Simulation summary

We ran DFT-PBEsol on diffusion of the Ti vacancy along the Σ13 (510)[001] symmetric tilt grain boundary in rock-salt TiN (remark: not checked against measurements) and found that its segregation energy from the same defect in bulk TiN (negative if bound) is -0.46 eV.